β-K2Te2
functional: r²SCAN+rVV10 and r²SCAN
mean energy of the longitudinal polar phonons: 16 meV